formula	symmetry	system	functional	remark	ΔBE(Sr 3d) vs. defect-free bulk [eV]
tetragonal SrTiO3	I4/mcm	Hf on Ti's site, charge 0, atom: Sr with 12 O at 2.63 to 2.95 Å, 3.4 Å from the defect	HSE06 ΔSCF on r2SCAN geometries	such values missed their lab check, which had only other elements	0.05